[r2SCAN+D3(BJ)] C₁₀H₈N₂S₂ in P2₁/c, No. 14, 3 GPa (remark: doubtful): hole effective mass (harmonic mean over directions) = 1.282 mₑ